Simulation summary

Task: estimate the CCSD(T)//PBE0-D3(BJ) result for the gas-phase reaction SnH3(NHtBu) → SnH3(NH2) + Me2C=CH2 (remark: not checked against measurements).
Answer: one-step enthalpy of the transition state relative to the reactants at 298 K 272.9 kJ/mol

Task: estimate the PW6B95-D3(BJ)//ωB97X-D3(BJ) result for the homogeneous gas-phase silylation step AlH(CH₃)₂ + SiHCl₃ → AlH(SiCl₃)(CH₃) + CH₄ (remark: not checked against measurements).
Answer: ΔH‡(298 K) relative to separated reactants on the singlet surface 109.3 kJ/mol

Q: What does r2SCAN-D4//PBE0-D3(BJ) give for the gas-phase reaction Zr(MeCp)2Me(OMe) + H2O → Zr(MeCp)Me(OH)(OMe) + MeCpH (remark: not checked against measurements; the barrier from the reactants' complex may be much higher)?
A: The ΔH^‡ at 298 K for one step, referenced to isolated reactants is 63.9 kJ/mol.

Task: estimate the ωB97M(2)//PBE0-D3(BJ) result for the gas-phase reaction WCp2H2 + NH3 → WCpH2(NH2) + CpH (remark: not checked against measurements; the saddle lies below the separated products; the barrier from the reactants' complex may be much higher).
Answer: ΔH^‡ at 298 K for one step, referenced to isolated reactants 197.7 kJ/mol

Q: What does CCSD(T)//PBE0-D3(BJ) give for the gas-phase reaction AlMe2(NHtBu) → AlMe2(NH2) + Me2C=CH2 (remark: not checked against measurements)?
A: The one-step enthalpy of the transition state relative to the reactants at 298 K is 304.4 kJ/mol.

Task: estimate the PW6B95-D3(BJ)//ωB97X-D3(BJ) result for the gas-phase reaction Si(OCH3)3(CH2CH2CH3) + B(OH)(OSiH3)2 → Si(OCH3)2(CH2CH2CH3)(OB(OSiH3)2) + CH3OH (second reactant: a molecular model of boron's hydroxyl; surface modeled: silica) (remark: not checked against measurements).
Answer: ΔH‡(298 K) relative to separated reactants on the singlet surface 82.2 kJ/mol

Task: estimate the ωB97M(2)//PBE0-D3(BJ) result for the gas-phase reaction SiH3(StBu) → SiH3(SH) + Me2C=CH2 (remark: not checked against measurements).
Answer: one-step enthalpy of the transition state relative to the reactants at 298 K 231.2 kJ/mol

Q: What does PBE0-D3(BJ) give for the gas-phase reaction Zn(C2H5)Cl → ZnHCl + C2H4 (remark: the same calculation in ωB97M-V missed its lab check on main-group barriers)?
A: The Eyring activation enthalpy at 298 K (single step) is 214.8 kJ/mol and the one-step entropy of activation (298 K, 1 bar) is -10 J/(mol K).